Calculated properties

Crystal; Case; Method; Remark; Magnetic moment of the Ni impurity [Bohr magnetons]
Ni at the Σ7 (321)[-111] symmetric tilt grain boundary in fcc Rh; substituting for Rh, 1.23 solute atoms per nm²; DFT (r2SCAN); the functionals differ on the solute's moment; 0.62